First-principles data

Task: estimate the DFT (r2SCAN) result for monoclinic P21/c Hf$_{0.5}$Zr$_{0.5}$O$_2$ doped with 6.25% Si on the cation sites (Hf$_{15}$Zr$_{15}$Si$_2$O$_{64}$ SQS supercell, one configuration, matched to the polar phase's (001) plane at -2% biaxial strain, own lowest-energy orientation) (remark: not checked against measurements; the monoclinic phase is strongly distorted).
Answer: energy relative to the polar orthorhombic Pca2_1 film -45.6 meV per formula unit

Task: estimate the ωB97M-V/SMD//B3LYP-D4 with 12 explicit outer waters result for the equilibrium [PtCl2(H2O)2](aq) + Cl⁻(aq) ⇌ [PtCl3(H2O)]⁻(aq) + H2O (remark: this method missed its lab check; the method's mean absolute error on like measurements is 1.8 log units).
Answer: common logarithm of the equilibrium binding constant at 25 °C 3.8 and standard Gibbs free energy of reaction at 25 °C -21.4 kJ mol⁻¹

Task: estimate the r2SCAN with HSE06 band edges + a polaron self-interaction correction result for a lanthanum-for-zirconium substitution ($\mathrm{La_{Zr}}$) in ordered Hf$_{0.5}$Zr$_{0.5}$O$_2$ (space group #65) (remark: less sure for a partly filled d or f shell; the host's gap may be too narrow; this method missed its lab check).
Answer: acceptor ionization energy (0/-) 0.57 eV and (0/-) CTL below the CBM 4.73 eV

Q: What does DFT (r2SCAN) give for interstitial Li at the coherent twin boundary on (111) in ZnTe (space group F-43m) (a rotation twin, charge +1)?
A: The lithium Bader net charge at the most energetically favourable site within the fault is 0.90 e, the nearest-neighbor distance of Li at the most stable fault site is 2.855 Å, the Bader charge of Li far from the fault is 0.89 e and the shortest bond length of Li in the bulk-like region away from the fault is 2.78 Å.

Task: estimate the ωB97M-V//ωB97X-D3(BJ) result for gaseous TiMeCl3 (name: trichloro(methyl)titanium).
Answer: proportion of Ti 3d character in the extra electron's orbital in the optimised anion structure 78 %, proportion of Cl 3p character in the extra electron's orbital in the optimised anion structure 13 %, fraction of the relaxed anion's excess-electron orbital outside the occupied free-atom shells 8 % and root-mean-square orbital radius r$_{rms}$ of the excess electron (relaxed anion) 1.2 Å

Task: estimate the B2GP-PLYP-D3(BJ)//ωB97X-D3(BJ) result for electron-impact ion-pair formation from gas-phase MnH(CO)3 giving Mn(CO)3⁺ and H⁻ (remark: not checked against measurements; a ground state's spin is unsure; spin-contaminated).
Answer: thermochemical threshold E$_{th}$(0 K) 8.62 eV

Q: What does ωB97M-V//ωB97X-D3(BJ) give for the gas-phase dissociation GeMe3(SiH3) → GeMe2(SiH3) + CH3 (remark: not checked against measurements)?
A: The bond strength (BDE, 0 K) is 3.29 eV.

Q: What does r2SCAN ΔSCF give for an O atom (neighbours Zn at 1.95 Å (which has 4 O), Zn at 2.04 Å (5 O), In at 2.15 Å (5 O), In at 2.24 Å (4 O); 2.93 Å from the defect) at an O vacancy holding one H (charge -1; as H on metal; the missing O was bonded to 3 In; nearest metals In at 2.1 Å, In at 2.1 Å, In at 2.3 Å, In at 3.5 Å and Zn at 3.5 Å) in amorphous In-Zn oxide (In:Zn = 1:5) (remark: not checked against measurements; a learned potential made the glass; it may ionize in a larger cell; metals trap two of the electrons, and in HSE06 such forms are almost never as stable as charge +1; without the cell's charged background, about 0.2 eV higher per unit of positive charge)?
A: The core-electron binding energy shift ΔCEBE of O 1s from the O mean in the defect-free film is -0.44 eV.

Q: What does DD-PBE0 give for a-InGaZnO$_4$ (cooled at 3 K/ps) with interstitial H (site-averaged value) (remark: a learned potential made the glass; not checked against measurements)?
A: The (+1/-1) CTL below the CBM (hydridic H only at charge -1) is -0.54 eV.

Task: estimate the harmonic transition-state theory on optB88-vdW//rev-vdW-DF2 result for BHBr* dissociation to BBr* + H* at the (110) surface of molybdenum (remark: the same calculation in rev-vdW-DF2 missed its lab check on barriers).
Answer: log₁₀ of the forward rate constant k$_f$ (s⁻¹) at 200 °C 9.9, log₁₀ of the forward rate constant k$_f$ (s⁻¹) at 300 °C 10.5, log₁₀ of the forward rate constant k$_f$ (s⁻¹) at 400 °C 10.9 and log₁₀(k_−1/s⁻¹), reverse step, per site with θ = 1 for each reacting adsorbate, T = 300 °C 9.9

Q: What does harmonic transition-state theory on r2SCAN+rVV10//rev-vdW-DF2 give for scission of a ring bond in cyclo[CCCCHCHCH]*, yielding CCHCHCHCC*, on Ru(10$\bar{1}$5) (remark: the same calculation in rev-vdW-DF2 missed its lab check on barriers; no saddle, as the path falls straight to the products)?
A: The log₁₀ of the forward rate constant k$_f$ (s⁻¹) at 200 °C is 7.5, the log₁₀ of the forward rate constant k$_f$ (s⁻¹) at 300 °C is 8.4, the log₁₀ of the forward rate constant k$_f$ (s⁻¹) at 400 °C is 9.1 and the decadic logarithm of the backward rate coefficient in s⁻¹ at 300 °C is -1.7.

Task: estimate the HSE06 on r2SCAN geometries result for an O atom (of a hydroxyl; neighbours Ga at 1.91 Å (which has 5 O), Zn at 2.08 Å (5 O); H at 0.971 Å; 0.97 Å from the defect) at interstitial H (charge +1; as a hydroxyl; nearest metals Ga at 2.4 Å, Zn at 2.5 Å, Ga at 2.5 Å, Ga at 2.8 Å and In at 2.9 Å) in a-InGaZnO (In:Ga:Zn = 2:2:1) (remark: such values missed their lab check; a learned potential made the glass; includes a lasting rearrangement of the glass).
Answer: ¹⁷O QCC (C_Q) -5.92 MHz and η (EFG) 0.76

Q: What does ωB97X-D3(BJ) give for the transition state of the gas-phase reaction Al(CH3CH(CH3)O)(CH3)2 + Si(OH)2(OSiH3)2 → Al(OSi(OH)(OSiH3)2)(CH3CH(CH3)O)(CH3) + CH4 (singlet path; second reactant: a molecular model of a geminal silanol; surface modeled: silica)?
A: The breaking Al–C bond length is 2.10 Å, the Mayer bond order of the breaking Al–C bond is 0.73, the breaking H–O bond length is 1.18 Å, the Mayer bond order of the breaking H–O bond is 0.44, the length of the forming Al–O bond is 1.86 Å and the Mayer bond order between the bond-forming Al and O atoms is 0.66.

Task: estimate the optB88-vdW//rev-vdW-DF2 result for the CoSi$_2$(111) surface reaction SiH$_3$N(C(CH$_3$)(NCH(CH$_3$)$_2$))(CH(CH$_3$)$_2$) → iPr-amd + SiH$_3$ (Si termination, all species adsorbed) (iPr-amd: N,N'-diisopropylacetamidinate) (remark: not checked against measurements).
Answer: reaction energy with each species adsorbed separately -0.95 eV

Q: What does r2SCAN+rVV10 give for Ni adsorbed on free-standing monolayer 1T-PtS$_2$ (remark: such values missed their lab check)?
A: The (2+/+) CTL above the VBM is -0.62 eV, the (2+/+) CTL below the CBM is 2.68 eV and the ε(+2/+1) − E$_{vac}$ is -7.30 eV.

Task: estimate the CCSD(T)//ωB97X-D3(BJ) result for the gas-phase dissociative electron attachment e⁻ + LaMe2 → LaMe + CH3⁻ (remark: not checked against measurements).
Answer: thermochemical threshold E$_{th}$(0 K) 2.34 eV

Q: What does CCSD(T)//ωB97X-D3(BJ) give for electron-impact ion-pair formation from gas-phase SnI$_4$ giving SnI$_3$⁺ and I⁻ (remark: not checked against measurements)?
A: The thermochemical threshold E$_{th}$(0 K) is 6.94 eV.

Q: What does DFT (r2SCAN) give for an In atom (bonded to 5 O and 1 H; to 6 O without the defect; 2.18 Å from the defect) at an O vacancy holding two H (charge 0; as two H on metals; the missing O was bonded to 2 In and 2 Ga; nearest metals Ga at 1.7 Å, Ga at 2.2 Å, In at 2.4 Å, In at 2.4 Å and Zn at 3.6 Å) in a-InGaZnO (In:Ga:Zn = 4:2:3) (remark: not checked against measurements; a learned potential made the glass; with the core hole its sign may differ)?
A: The initial-state In 1s core-level binding energy shift relative to the In average in the defect-free film is -0.02 eV and the initial-state ΔBE(In 1s) vs. the same atom without the defect is 0.14 eV.

Task: estimate the ωB97X-D3(BJ) result for the reactant complex of the gas-phase abstraction Ga(CH3)3 + Cl → Ga(CH2)(CH3)2 + HCl (doublet).
Answer: interatomic distance R(C-H) for the bond cleaved during the reaction 1.09 Å, Mayer bond order of the reaction's scissile C–H bond 0.96, r(Cl–H) for the bond made in the reaction 3.34 Å and MBO(Cl–H) for the bond formed during the reaction 0.00

Task: estimate the rev-vdW-DF2 result for the band of the twist of SiH2 bonded to two Si (2 modes per cell) at the reacting site before the step H* + H* → H2(g) (with both atoms from the first of two neighbouring top atoms that aren't dimerised (SiH-H and SiH-H); each site atom also has an outer H) on H-capped (001) face of silicon with 2×1 periodicity (2.4 nm² per periodic cell).
Answer: harmonic band position averaged over modes with intensities as weights 581 cm⁻¹

Q: What does ωB97M-V/C-PCM//B3LYP-D4 give for the aqueous Si(OH)$_3$-OSiF$_3$ + HF + H$_3$O⁺ reaction (Si–O cleavage, SiO$_2$ cluster model) (associative mechanism, 3 additional explicit waters, preformed etchant complex at 1 mol/L) (remark: this method missed its lab check; the change with temperature is unreliable)?
A: The log10 of the pseudo-first-order Eyring rate constant per bond in s⁻¹ at 80 °C and 1 mol/L preassociated etchant is 2.6.

Q: What does DFT (PBEsol) give for interfacial Mn in the Mo(110)/Si$_3$N$_4$(0001) coincidence interface (beta polymorph of Si$_3$N$_4$) (Γ = 1/1.05 atoms/nm², 15:2 interface supercell, twisted by 19.5°, Si$_3$N$_4$ lattice strained 3.6% and 1.5%) (remark: the same calculation in r2SCAN missed its lab check; an idealized interface, with no sites tried inside the Si3N4; the fracture surfaces are metastable; includes a transfer of charge that parted faces wouldn't have)?
A: The change in Griffith work of interfacial separation per solute atom (Rice-Wang, negative if embrittling), solute on the Si$_3$N$_4$ fracture surface is -0.35 eV.

Task: estimate the RPBE//rev-vdW-DF2 result for the reaction Pt(CH3)(Cp)* → Pt(CH3)* + (Cp)* on Si-terminated PtSi(011) (axes b < a < c) (remark: the surface itself rearranges).
Answer: activation energy from the adsorbed reactant 0.07 eV

Task: estimate the r2SCAN + a Boltzmann size-effect model result for Li$_2$AgIn (space group #216) (monocrystalline with (111) top facet, current flow along [10$\bar{1}$], zero surface specularity) (remark: not checked against measurements; its bulk resistivity comes from a calculation that missed its lab check).
Answer: ρ(295 K) of a square wire, w = h = 5 nm 28.2 μΩ·cm, ρ(295 K) of a square wire, w = h = 10 nm 17.8 μΩ·cm and ρ(295 K) of a square wire, w = h = 20 nm 12.6 μΩ·cm

Task: estimate the DFT (r2SCAN) result for an In atom (bonded to 6 O; 3.73 Å from the defect) at an O vacancy holding one H (charge -1; as H on metal; the missing O was bonded to 2 In and 2 Ga; nearest metals Ga at 2.0 Å, In at 2.2 Å, In at 2.4 Å, Ga at 2.5 Å and Ga at 3.3 Å) in non-crystalline In-Ga oxide of metal composition In:Ga = 3:1 (remark: such values missed their lab check, which had only other elements; a learned potential made the glass; it may ionize in a larger cell; metals trap two of the electrons, and in HSE06 such forms are almost never as stable as charge +1; includes a lasting rearrangement of the glass).
Answer: quadrupole coupling constant C_Q of ¹¹⁵In -99 MHz and η (EFG) 0.18

Task: estimate the PBEsol on r2SCAN geometries result for an aluminum-for-ruthenium substitution ($\mathrm{Al_{Ru}}$) in RuTi (space group #221) (chemical potentials bounded by the elemental phases or spontaneous vacancy formation, competing compounds not considered) (remark: not checked against measurements).
Answer: defect formation energy of dissolved Al, Ru-rich chemical potentials, bulk Al reference 0.92 eV and defect formation energy of dissolved Al, Ti-rich chemical potentials, bulk Al reference -0.59 eV

Task: estimate the DFT (r2SCAN) result for a Zn atom (bonded to 4 O; to 5 O without the defect; 2.65 Å from the defect) at interstitial H (charge +1; as a hydroxyl; nearest metals Zn at 2.3 Å, Ga at 2.4 Å, Zn at 2.7 Å, In at 2.8 Å and Ga at 2.9 Å) in a-InGaZnO (In:Ga:Zn = 3:1:2) (remark: such values missed their lab check; a learned potential made the glass).
Answer: ⁶⁷Zn quadrupolar coupling constant C_Q 16.1 MHz and η (EFG) 0.55

Q: What does r2SCAN+rVV10 give for the reaction O-[C4H12NSi]* + Ti(NMe2)4 → O-Ti(NMe2)3* + [C4H12NSi]NMe2 (Ti(NMe2)4 = tetrakis(dimethylamido)titanium) at a full inhibitor layer of bis(dimethylamino)dimethylsilane (bound by SiMe2(NMe2)2 + H* → SiC4H12N* + C2H7N; 2.1 per nm²) on amorphous SiO2 with 4.1 OH per nm² (1.45 nm² cell) (remark: an unconfirmed saddle; one patch of a glass that a learned potential made; the slab has a lower form)?
A: The Bader charge of the reacting O atom at the transition state is -1.68 e, the Bader charge of the reacting Si atom at the transition state is 3.04 e, the Bader charge of the reacting Ti atom at the transition state is 2.06 e and the Bader charge of the reacting N atom at the transition state is -1.22 e.

Q: What does a collision-limit estimate on r2SCAN-D4//PBE0-D3(BJ) give for the gas-phase reaction PCl3 → PCl2 + Cl (remark: not checked against measurements)?
A: The common logarithm of an upper bound on the high-pressure-limit rate constant in s⁻¹ at 200 °C is -17.7, the common logarithm of an upper bound on the high-pressure-limit rate constant in s⁻¹ at 300 °C is -11.6 and the common logarithm of an upper bound on the high-pressure-limit rate constant in s⁻¹ at 400 °C is -7.4.

Q: What does HSE06 on r2SCAN geometries give for an In atom (bonded to 6 O; to 5 O without the defect; 3.14 Å from the defect) at interstitial H (charge -1; as a hydroxyl; nearest metals Ga at 2.3 Å, Zn at 2.4 Å, Zn at 2.5 Å, Ga at 2.6 Å and In at 2.8 Å) in amorphous In-Ga-Zn oxide (In:Ga:Zn = 1:1:2) (remark: such values missed their lab check, which had only other elements; a learned potential made the glass; metals trap two of the electrons, and in HSE06 such forms are almost never as stable as charge +1; includes a lasting rearrangement of the glass; the sign means little, as η is near 1)?
A: The quadrupole coupling constant C_Q of ¹¹⁵In is -160 MHz.

Task: estimate the harmonic transition-state theory on RPBE//rev-vdW-DF2 result for the decomposition of adsorbed CH$_3$C(C)(CH$_2$)NH$_2$ to adsorbed CH$_3$C(CH$_2$)NH$_2$ and adsorbed atomic carbon over the Mo/N-terminated (001) surface of β-Mo$_2$N.
Answer: log₁₀ of the forward rate constant k$_f$ (s⁻¹) at 200 °C 4.6, log₁₀ of the forward rate constant k$_f$ (s⁻¹) at 300 °C 6.2, log₁₀ of the forward rate constant k$_f$ (s⁻¹) at 400 °C 7.3 and log₁₀(k_−1/s⁻¹), reverse step, per site with θ = 1 for each reacting adsorbate, T = 300 °C 3.0

Task: estimate the DFT (PBEsol) result for Ba$_2$TiO$_4$ in the Ruddlesden-Popper structure ((001) film at 0% biaxial strain, space group Fmm2) (remark: not checked against measurements).
Answer: strain-induced energy change ΔE from the zero-stress state 0.1 meV per formula unit and mean biaxial stress (negative if compressive) 0.0 GPa